DFT results

Crystal, Space group, Case, Method, Remark, ΔE_sub [eV]
TiTa2Mo, Immm, "substitutional Sn impurity at the Ta site, 1 out of 18", r²SCAN, -, -0.16
wurtzite-stannite Cu2CdSiSe4, -, "substitutional Bi impurity at the Si site, 1 out of 4", PBEsol, -, 1.53
FeAl3Si2, Pbcn, "As substituting for Si, 1 in 8", r2SCAN+rVV10, -, -0.02
Sc6RuP2, P31m, "substitutional Ti impurity at the Sc site (11-fold site), 1 out of 18", r2SCAN+SOC, doubtful: it includes the strain energy of another functional's geometry, 0.55
Ca3BPO3, P6_3/mmc, "substitutional Ni impurity at the B site, 1 out of 6", AM05, doubtful: it includes the strain energy of another functional's geometry, 6.85
K2HfPoO6, Fm-3m, "substitutional Nb impurity at the Hf site, 1 out of 4", HSE06, doubtful: it includes the strain energy of another functional's geometry, 1.81
HfTiGaC, P-3m1, "substitutional B impurity at the C site (next to 6 Ti), 1 out of 8", r2SCAN+D3(BJ)-ATM, -, 1.32
A15 Nb3Ge, -, "substitutional Re impurity at the Nb site, 1 out of 24", r²SCAN, -, -0.11
Rb3KZn2Ge2, Pm, "Sr substituting for Rb (site 3 of 3), 1 in 12", MACE-MPA-0 (machine-learned potential), -, -0.31
Mg2HgZn2Se5, I-4m2, "substitutional As impurity at the Se site (next to 4 Mg), 1 out of 25", r²SCAN, -, 3.18
W2SeTe3, -, "Sb substituting for Te (site 1 of 3) in a sheet, 1 in 18", r2SCAN+rVV10, doubtful: it includes the strain energy of another functional's geometry, 1.44
AgAsS, Pnma, "substitutional Se impurity at the As site, 1 out of 8", PET-OMat-S (machine-learned potential), -, 0.57
PbO2, Pnma, "Hf substituting for Pb, 1 in 8", MS0, doubtful: it includes the strain energy of another functional's geometry, -8.33
Nb2TiC3, C2/m, "O substituting for C (site 1 of 2), 1 in 18", PBEsol, -, -3.34
Au3NbTe4, P-43m, "Pb substituting for Au, 1 in 12", HSE06, doubtful: it includes the strain energy of another functional's geometry, 1.76
ZnBr2, I-42d, "Hg substituting for Zn, 1 in 10", LDA, doubtful: it includes the strain energy of another functional's geometry, 1.37
TiWCr2N2, P4mm, "substitutional C impurity at the N site (next to 1 Cr, 1 Ti and 4 W), 1 out of 8", MS0, doubtful: it includes the strain energy of another functional's geometry, 0.80
4H-SiC, -, "substitutional Be impurity at the Si site (site 1 of 2), 1 out of 36", SOGGA, doubtful: it includes the strain energy of another functional's geometry, 3.87
NbCrN, P4/nmm, "Al substituting for Cr, 1 in 8", r²SCAN, -, 0.12
B20 NiSi, P213, "Fe substituting for Ni, 1 in 16", LAK, doubtful: it includes the strain energy of another functional's geometry, 0.18
Pb3O4, Pbam, "Ru substituting for Pb (site 2 of 2), 1 in 12", HSE06, -, 2.11
Sr5Ga9, R-3m, "Y substituting for Sr (16-fold site), 1 in 10", r2SCAN+SOC, doubtful: it includes the strain energy of another functional's geometry, -0.31
CaPd6Sn6, C2/m, "substitutional Sb impurity at the Sn site (site 2 of 3), 1 out of 12", LDA, doubtful: it includes the strain energy of another functional's geometry, 0.37
Mo9Pt2Ag, P2/m, "substitutional Nb impurity at the Mo site (site 2 of 4), 1 out of 18", r2SCAN+rVV10+SOC, doubtful: it includes the strain energy of another functional's geometry, -0.33
ordered BeSe0.25Te0.75, P-4m2, "substitutional P impurity at the Se site, 1 out of 8", AM05, doubtful: it includes the strain energy of another functional's geometry, 1.74
Hf4ZrC4, I4/m, "P substituting for C, 1 in 16", r²SCAN, -, 0.51
Y4PtAl3, Pmm2, "substitutional Ir impurity at the Pt site, 1 out of 4", PBEsol, -, 0.77
Pb8SSe6Te, Cmmm, "P substituting for Se (site 2 of 2), 1 in 12", rev-vdW-DF2, doubtful: it includes the strain energy of another functional's geometry, 1.82
TaS2, -, "substitutional Bi impurity at the S site in a sheet, 1 out of 24", HSE06, "doubtful: the cells may differ in a second way, such as a distortion that only some of them made, so their differences needn't come from the stated change", 1.69
Ga2NP, Cm, "substitutional Cd impurity at the Ga site (site 1 of 6), 1 out of 12", PBEsol, -, 1.37
NbSe2, P6_3/mmc, "substitutional Co impurity at the Nb site (site 2 of 2), 1 out of 12", rVV10, -, 2.31
In4AlAsSb4, Imm2, "P substituting for Sb (site 2 of 4), 1 in 12", PET-OMAD-S+D3(BJ) (machine-learned potential), -, -0.28